{"formula": "ZrY2O5", "sg": "P21/c", "xc": "a fit to the RPA's screening (on r2SCAN's bands)", "screening parameter μ [Å⁻¹]": 1.42}